First-principles data

GW (G0W0@r²SCAN) predicts that Sr₄Bi₂O (#107) has a calculated band gap of 1.91 eV.